Computed values

Compound  Space group  Case  Theory  Remark  Highest optical phonon frequency at Γ [cm-1]  experiment
monoclinic Fe3Co2  C2/m, no. 12  biaxial ε∥ = +2.4%, (001) plane  GGA-PBEsol  without LO-TO splitting  278  -
rhombohedral Sn4PdCo2  R-3m, no. 166  biaxial ε∥ = +1.5%, (0001) plane  r2SCAN meta-GGA  without LO-TO splitting  206  -
rhombohedral MoCuMn2O6  R3, no. 146  -  GGA-PBEsol  without LO-TO splitting  590  -
tetragonal HgPb3S4  P4/mmm, no. 123  -  GGA-PBEsol  without LO-TO splitting  261  -
TiMn2O6  P-31m  -  r2SCAN meta-GGA  not the ground state; without LO-TO splitting  765  -
tetragonal KCsS  P42/mmc, no. 131  at the lattice parameters of CsRbS  PET-OMAD-S (machine-learned potential)  without LO-TO splitting  162  -
ZrFe4Au  F-43m  -1.5% biaxial strain in the (001) plane  r2SCAN meta-GGA  without LO-TO splitting  367  -
tetragonal NiVBaSb2  I-4m2, no. 119  -  GGA-PBEsol  without LO-TO splitting  275  -
orthorhombic Ca4N2Se  Cmcm, no. 63  -  r2SCAN meta-GGA  without LO-TO splitting  517  -
Sc2RuNi  P4/mmm  -  HSE06 hybrid DFT  without LO-TO splitting  325  -
MgHfAu2  Fm-3m  -  r2SCAN meta-GGA  without LO-TO splitting  239  -
chalcopyrite magnesium silicon arsenide  -  under biaxial strain of +3% in the (001) plane, other dimensions fixed  r2SCAN meta-GGA  without LO-TO splitting  370  -
monoclinic GaAl2InBAs5  Cm, no. 8  biaxial ε∥ = +3%, (001) plane  HSE06 hybrid DFT  without LO-TO splitting  591  -
ScBrI2  C2/m  at 3 GPa  r2SCAN+D3(BJ)  without LO-TO splitting  281  -
orthorhombic B3P2Sb  Imm2, no. 44  -  r2SCAN meta-GGA  without LO-TO splitting  790  -
trigonal MgAs2O6  P-31m, no. 162  -2.4% axial strain in the [11-20] direction  SevenNet-l3i5 (machine-learned potential)  without LO-TO splitting  709  -
Nb2PtS4Se2  P3m1  -  rev-vdW-DF2  without LO-TO splitting  373  -
orthorhombic Zn4ScSr  Pmmm, no. 47  -  GGA-PBEsol  without LO-TO splitting  219  -
hexagonal Ga2NiZr6  P-62m, no. 189  at 4 gigapascals  PET-MAD-S 1.6 (machine-learned potential)  without LO-TO splitting  224  -
GaAl3P2Sb2  R3m  +2.4% shear strain between [11-20] and [1-100]  GAM  without LO-TO splitting  421  -
cubic FeCrTa2  Fm-3m, no. 225  biaxial ε∥ = +3%, (001) plane  HSE06 hybrid DFT  without LO-TO splitting  320  -
monoclinic HgCdTeSe  Cm, no. 8  at the lattice parameters of MgHgTeSe  PET-MAD-S 1.6 (machine-learned potential)  without LO-TO splitting  184  -
orthorhombic MoW4  Fmmm, no. 69  +0.8% axial strain in the [010] direction  PET-OMAD-S (machine-learned potential)  without LO-TO splitting  230  -
orthorhombic hafnia  Pca21, no. 29  at 2.5 gigapascals  GGA-PBEsol  without LO-TO splitting  745  HfO2 (monoclinic, P21/c) at ambient pressure: highest zone-centre phonon 774 cm⁻¹ (highest Raman-active mode, Raman spectroscopy)